First-principles data

crystal, symmetry, case, method, ionization energy [eV], experiment
hafnium oxide, -, "(001) thin film, ~10 Å thick, outermost O replaced by Se", HSE06@PBE, 7.10, -
alpha-platinum dioxide, P3̄m1, "free-standing 2D crystal, 2 monolayers", r2SCAN+D3(BJ), 7.28, -
SnO2, P3221, "(0001) surface, 6.4 Å film", GGA-PBE, 8.01, SnO2 (P42/mnm): ionisation energy 7.9 eV (valence band maximum relative to vacuum)
germanium nitride, -, "(0001) thin film, ~8 Å thick, outermost N replaced by As", GGA-PBE, 5.51, -